DFT results

| Crystal | Symmetry | System | Method | Shortest C–O bond length, q = +4 [Å] | Displacement of C from the lattice site in charge state +4 [Å] | Shortest C–O bond length, q = +3 [Å] | Displacement of C from the lattice site in charge state +3 [Å] | Shortest C–O bond length, q = +2 [Å] | Displacement of C from the lattice site in charge state +2 [Å] |
|---|---|---|---|---|---|---|---|---|---|
| ordered Hf0.5Zr0.5O2 | P21, No. 4 | C replacing Hf (C_Hf), atomically ordered alloy | HSE06 | 1.26 | 1.31 | 1.26 | 1.29 | 1.26 | 1.30 |